First-principles data

formula; case; method; remark; result
vinyltrimethylsilane adsorbed on hydroxylated α-Al2O3(0001), with 15.3 bridging OH per nm²; molecularly adsorbed at 0.73 per nm²; rev-vdW-DF2//r²SCAN+rVV10; not checked against measurements; binding energy to the surface (negative if bound) -0.51 eV
SiCl3CH3 adsorbed on W(110); -; optB88-vdW//rev-vdW-DF2; the same calculation in rev-vdW-DF2 missed its lab check; "ΔE_ads (negative for stable adsorption) -0.69 eV; formation energy referenced to gas-phase CH4, SiH4, HCl and H2 -3.15 eV"